DFT results

Pt(111)/wz-Al0.67Sc0.33N(0001)/Pt(111) heterostructure under short-circuit conditions, 8 cation planes thick, ordered alloy with zigzag chains of the rarer cation, fcc Pt strained to fit the film, abrupt single-domain model, polarized from bottom to top, with one added H atom in the layer of cation plane 6 from the bottom, one per 55 Å², neutral cell | r²SCAN+rVV10 (remark: not checked against measurements) | raw formation energy of an added H atom with respect to H2 at 0 K 0.40 eV | number of electrons accepted from the defect by the atoms of the bottom electrode itself, from Bader charge analysis 0.10 | defect-induced Bader electron gain of the top electrode's own atoms 0.28 | Bader charge of the added H 0.35 e
ferroelectric o-phase (Pca21) Hf0.5Zr0.5O2 (001) layer between two grounded Ti-terminated TiN (111) contacts, 8 cation planes thick, ordered alloy, rock-salt TiN strained to fit the film, abrupt single-domain model, polarization counted from cubic fluorite, polarized from bottom to top, with one added H atom between cation planes 5 and 6 from the bottom, one per 79 Å², neutral cell | spin-polarized r²SCAN+rVV10 on geometries relaxed without spin (remark: not checked against measurements; the film became distorted at an interface) | raw formation energy of an added H atom with respect to H2 at 0 K -0.05 eV